Computed values

1. FeCoNi6 (P4/mmm, tetragonal): DFT (PBE) volume 11.0 A^3/atom
2. karrooite (magnesium dititanate) (Cmcm, orthorhombic), +2% biaxial strain in the (100) plane, other dimensions held: r2SCAN meta-GGA (remark: doubtful) hole effective mass m_h* harmonically averaged over directions 1.152 m_e
3. ordered GaSbP0.5As1.5 (Cm, monoclinic): DFT (PBEsol) enthalpy of formation -0.06 eV per atom
4. TiSe2, sheet: DFT (PBE) vacuum work function 5.36 eV
5. Pb4Cd2Se4TeS (Amm2): DFT (PBEsol) density 7.806 g/cc, mean nearest-neighbour distance 2.806 angstrom, cell parameter a 6.068 angstrom, b lattice parameter 6.064 angstrom, lattice parameter c 17.68 angstrom, Cd-site bond length averaged over the 6 nearest neighbours 2.940 angstrom
6. ordered In0.25Ga0.75As (P3m1, trigonal): HSE03 calculated minimum direct band gap 0.558 eV [expt.: In0.25Ga0.75As (alloy, F-43m): band gap = 1.18 eV (film, strained on GaAs, optical measurement)]
7. HfV5CN5 (P3m1, trigonal): r2SCAN meta-GGA volume 9.3 A^3/atom
8. benitoite (BaTiSi3O9), +0.5% biaxial strain in the (10-10) plane: PET-OMat-S (machine-learned potential) ΔE vs. the undeformed cell 0.448 meV per atom, direction-averaged in-plane stress σ_ip (positive for tension) 1.038 GPa
9. BiNiO3 (R3c): DFT (PBE) volume 11.7 A^3/atom
10. Rb2Mn6O7 (P42/mnm): r2SCAN meta-GGA highest spin magnetic moment among all atomic sites 4.460 μB
11. layered hexagonal AlN (P63/mmc): LDA (VWN) calculated E_gap 3.30 eV [expt.: AlN (2H, P63mc): band gap = 6.2 eV (300 K)]
12. NiFeO3 (R32): PET-OMat-S (machine-learned potential) (remark: without LO-TO splitting) highest optical phonon frequency at Γ 547 cm^-1
13. HfNbN2 (P-6m2, hexagonal): SevenNet-0 (machine-learned potential) (remark: without LO-TO splitting) highest optical phonon frequency at Γ 604 cm^-1
14. InBN2 (P3m1, trigonal): WC hole effective mass m_h* harmonically averaged over directions 0.381 m_e
15. ordered Ga0.5Al0.5P0.25As0.75 (P-4m2, tetragonal), +1% biaxial strain in the (001) plane, other dimensions held: DFT (PBEsol) wavenumber of the lowest-lying optical phonon at the Brillouin zone centre (negative if imaginary) 70.61 cm^-1
16. InB2P3 (Cmcm, orthorhombic): DFT (PBEsol) calculated E_gap 0.00 eV